Computed values

compound, case, method, remark, net Mo deposition per ALD cycle at 100 °C [atoms/nm²], net Si deposition per ALD cycle at 100 °C [atoms/nm²], net Mo deposition per ALD cycle at 200 °C [atoms/nm²], net Si deposition per ALD cycle at 200 °C [atoms/nm²], net Mo deposition per ALD cycle at 300 °C [atoms/nm²], net Si deposition per ALD cycle at 300 °C [atoms/nm²]
"thermal ALD of Mo5Si3 on Si-terminated Mo5Si3(110) from Mo(C6H6)2, then SiHCl3, then H2", "doses: 10 Pa for 2 s then 100 Pa for 10 s then 100 Pa for 10 s, with 5 s purges", a mean-field microkinetic model on RPBE//rev-vdW-DF2 (worse than guessing on published processes), "this model missed its lab check; the model has no sink for the precursor's carbon, so any that stays limits growth; some by-products' volatility is assumed; no growth of Mo5Si3; that may be false, as this functional puts deposition too far uphill", 0.00, 0.00, 0.00, 0.00, 0.00, 0.00